First-principles data

We ran vdW-DF3-opt2 on Ta₂Pt₃ (space group I4/mmm) and found that its volume is 16.0 Å³/atom.